- beta-silicon carbide, silver substituting for silicon (Ag(Si)), 3C polytype, charge -1, spin 1, about C3v symmetry, nucleus: C with 3 Si at 1.82 to 1.84 Å and 1 Ag at 2.15 Å, with the most spin, mean of 3 alike: r2SCAN on HSE06 geometries net spin on the atom (in its Voronoi cell) 0.365 electrons
- HfO2 (Pca21), F on O's site next to N on O's site, charge -1, spin 1/2, on the O site with 3 Hf at a mean 2.10 Å and the O site with 4 Hf at a mean 2.18 Å, about C1 symmetry, nucleus: Hf with 7 O at 2.04 to 2.24 Å, 3.37 Å from the atom with the most spin: PBEsol on HSE06 geometries (remark: this charge is never the stable one; the electron may be partly the host's own) net spin on the atom (in its Voronoi cell) 0.026 electrons
- diamond (carbon), pair made of substitutional boron and substitutional nitrogen (B(C)–N(C)), charge -1, spin 1/2, about Cs symmetry, nucleus: C with 4 C at 1.53 to 1.55 Å, 2.36 Å from the atom with the most spin: r2SCAN on HSE06 geometries net spin on the atom (in its Voronoi cell) 0.025 electrons
- HfZrO4 (HZO) (Pc), pair made of scandium substituting for hafnium and scandium substituting for hafnium (Sc(Hf)–Sc(Hf)), polar orthorhombic phase, Hf and Zr in alternate (001) planes, charge -1, spin 1/2, about C1 symmetry, nucleus: Hf with 7 O at 2.03 to 2.28 Å, 4.67 Å from the atom with the most spin: DD-PBE0 on HSE06 geometries (remark: this charge is never the stable one) net spin on the atom (in its Voronoi cell) 0.001 electrons
- β-silicon nitride, pair made of hafnium substituting for silicon and antisite silicon on the nitrogen sublattice (Hf(Si)–Si(N)), charge 0, spin 1/2, on the N site with 3 Si at a mean 1.74 Å, about C1 symmetry, nucleus: Si with 4 N at 1.71 to 1.76 Å, 3.49 Å from the atom with the most spin: r2SCAN on HSE06 geometries net spin on the atom (in its Voronoi cell) 0.003 electrons
- diamond cubic silicon (Fd-3m), pair made of substitutional bismuth and substitutional tellurium (Bi(Si)–Te(Si)), charge 0, spin 1/2, about C3v symmetry, nucleus: Si with 4 Si at 2.34 to 2.36 Å, 5.74 Å from the atom with the most spin, mean of 3 alike: r2SCAN on HSE06 geometries (remark: probably depends on the cell's size) net spin on the atom (in its Voronoi cell) 0.006 electrons
- zinc-blende GaAs (F-43m), interstitial Ti, charge +2, spin 1, about C3v symmetry, nucleus: Ga with 4 As at 2.44 to 2.49 Å, 4.7 Å from the atom with the most spin, mean of 6 alike: DFT-HSE06 net spin on the atom (in its Voronoi cell) 0.004 electrons, net s spin on the atom (in its PAW sphere) 0.001 electrons, net p spin on the atom (in its PAW sphere) 0.002 electrons
- zinc-blende GaP (F-43m), Mg on Ga's site next to a vacancy of P, charge +1, spin 1/2, about C3v symmetry, nucleus: P with 3 Ga at 2.32 to 2.35 Å and 1 Mg at 2.46 Å, 4.65 Å from the atom with the most spin, mean of 3 alike: PBEsol on HSE06 geometries (remark: this charge is never the stable one) net spin on the atom (in its Voronoi cell) 0.012 electrons
- hexagonal lanthanum oxide (P-3m1), pair made of fluorine substituting for oxygen and zirconium substituting for lanthanum (F(O)–Zr(La)), charge -1, spin 1/2, on the O site with 6 La at a mean 2.73 Å, about C1 symmetry, nucleus: La with 7 O at 2.40 to 3.01 Å, 3.74 Å from the atom with the most spin: DD-PBE0 on HSE06 geometries (remark: the cell is far too small for this state) net spin on the atom (in its Voronoi cell) 0.108 electrons
- alpha-alumina, pair made of carbon substituting for oxygen and magnesium substituting for aluminum (C(O)–Mg(Al)), charge 0, spin 1/2, about C1 symmetry, nucleus: Al with 6 O at 1.83 to 1.98 Å, 2.88 Å from the atom with the most spin: DFT-HSE06 net spin on the atom (in its Voronoi cell) 0.006 electrons, net s spin on the atom (in its PAW sphere) 0.002 electrons, net p spin on the atom (in its PAW sphere) 0.003 electrons, net d spin on the atom (in its PAW sphere) 0.001 electrons
- m-zirconia, pair made of fluorine substituting for oxygen and hafnium substituting for zirconium (F(O)–Hf(Zr)), charge 0, spin 1/2, on the O site with 3 Zr at a mean 2.09 Å, about C1 symmetry, nucleus: Hf with 6 O at 2.04 to 2.24 Å and 1 F at 2.12 Å, part of the defect, 4.18 Å from the atom with the most spin: DFT-HSE06 net spin on the atom (in its Voronoi cell) 0.002 electrons, net d spin on the atom (in its PAW sphere) 0.002 electrons
- cubic Y2O3 (Ia-3), Al on Y's site next to Zr on Y's site, charge 0, spin 1/2, on the Y site with 6 O at a mean 2.28 Å and the Y site with 6 O at a mean 2.28 Å, about C1 symmetry, nucleus: Y with 6 O at 2.24 to 2.42 Å, with the most spin: DFT-HSE06 net spin on the atom (in its Voronoi cell) 0.199 electrons, net s spin on the atom (in its PAW sphere) 0.011 electrons, net p spin on the atom (in its PAW sphere) 0.033 electrons, net d spin on the atom (in its PAW sphere) 0.082 electrons, net f spin on the atom (in its PAW sphere) 0.004 electrons